Simulation summary

| formula | case | method | result |
|---|---|---|---|
| [Ag(NH₃)(H₂O)₃]⁺ dissolved in water | roughly tetrahedral, singlet | ωB97M-V/SMD//B3LYP-D4 with no outer waters | HOMO level -9.921 eV; ε_LUMO (orbital may be diffuse) 0.398 eV; continuum-model energy of solvation -252.0 kJ mol⁻¹; dipole moment μ about the centre of mass 3.05 D |
| [Mg(NH₂OH)(H₂O)₅]²⁺(aq) | octahedral, singlet, ligand bound by 1 O on N, protonated at amine N; ligand, in any protonation state: hydroxylamine | ωB97M-V/SMD//B3LYP-D4 with no outer waters | HOMO level -10.452 eV; ε_LUMO (orbital may be diffuse) 0.397 eV; continuum-model energy of solvation -854.5 kJ mol⁻¹; dipole moment μ about the centre of mass 3.07 D |
| [Cu(C₅H₅N)(H₂O)₂]⁺ dissolved in water | distorted T-shaped, singlet, ligand bound by 1 ring N; ligand, in any protonation state: pyridine | ωB97M-V/SMD//B3LYP-D4 with no outer waters | HOMO level -8.855 eV; ε_LUMO (orbital may be diffuse) 0.522 eV; continuum-model energy of solvation -249.9 kJ mol⁻¹; dipole moment μ about the centre of mass 5.16 D |
| [SnCl₃(OH)₃]²⁻ anion in water | octahedral, S = 0 | ωB97M-V/SMD//B3LYP-D4 with no outer waters | HOMO level -9.573 eV; ε_LUMO (orbital may be diffuse) 0.322 eV; continuum-model energy of solvation -764.8 kJ mol⁻¹; dipole moment μ about the centre of mass 2.46 D |
| aqueous [MoO2(C2HO4)2(H2O)2] | distorted octahedral, singlet, ligand bound by 2 carboxyl O, protonated at carboxyl O ×2; ligand, in any protonation state: oxalate | ωB97M-V/SMD//B3LYP-D4 with no outer waters | HOMO level -10.875 eV; ε_LUMO (orbital may be diffuse) -0.866 eV; continuum-model energy of solvation -165.8 kJ mol⁻¹; dipole moment μ 14.71 D |
| [Cu(C₃H₄N₂)₂]⁺ dissolved in water | linear, singlet, ligand bound by 2 ring N, protonated at ring N ×2; ligand, in any protonation state: imidazole | ωB97M-V/SMD//B3LYP-D4 with no outer waters | HOMO level -9.332 eV; ε_LUMO (orbital may be diffuse) 0.900 eV; continuum-model energy of solvation -196.4 kJ mol⁻¹; dipole moment μ about the centre of mass 2.74 D |
| singly charged C₅H₈NO₄ anion in the aqueous phase | singlet, protonated at amine N; ligand, in any protonation state: L-glutamate | ωB97M-V/SMD//B3LYP-D4 with no outer waters | HOMO level -9.617 eV; ε_LUMO (orbital may be diffuse) 1.042 eV; continuum-model energy of solvation -338.0 kJ mol⁻¹; dipole moment μ about the centre of mass 12.78 D |
| water-solvated [In(C₃H₂O₄)(OH)(H₂O)₃] complex | octahedral, singlet, ligand bound by 2 carboxyl O; ligand, in any protonation state: malonate | ωB97M-V/SMD//B3LYP-D4 with no outer waters | HOMO level -9.970 eV; ε_LUMO (orbital may be diffuse) 0.219 eV; continuum-model energy of solvation -296.5 kJ mol⁻¹; dipole moment μ 21.45 D |